Calculated properties

zinc-blende GaP [F-43m], Cr on Ga's site, charge -2, spin 5/2, about Td symmetry, nucleus: Cr with 4 P at 2.40 Å, part of the defect and with the most spin by HSE06 => Voronoi spin population of the atom 4.261 electrons, N_s↑ − N_s↓ in the atom's PAW sphere 0.039 electrons, p-orbital spin population in the atom's PAW sphere 0.076 electrons, d contribution to the site's PAW-sphere spin magnetisation 3.744 electrons
a-SiO₂ of ordinary density, built by bond switching, containing one interstitial Mo atom, charge 0, mean over cells by r2SCAN (remark: the glass is a bond-switching model) => Mo Bader charge, transition-state configuration of migration 0.82 e, total magnetic moment at the transition state of migration 4 μB, distance from Mo to its nearest atom at the transition state of migration 2.15 angstrom, strain energy of the amorphous host at the migration saddle point 5.48 eV
Zn located at the Σ5 (001) twist grain boundary of fcc Cu, substituting for Cu 1.1 Å from the boundary plane, one solute atom per 0.64 nm² by r2SCAN (remark: this method missed its lab check) => segregation energy ΔE_seg from a bulk Cu substitutional site (negative if bound) -0.07 eV
wurtzite GaN, Ag_Ga, charge 0, spin 1, about Cs symmetry, nucleus: Ga with 4 N at 1.92 to 1.96 Å, 3.86 Å from the atom with the most spin, mean of 2 alike by r2SCAN on HSE06 geometries (remark: the isotropic part lacks core polarization; in a test radical the isotropic part was over 25% off the all-electron value) => A_iso(⁶⁹Ga) -13.9 MHz, ⁶⁹Ga anisotropic hyperfine parameter b (A∥ = a + 2b) 1.37 MHz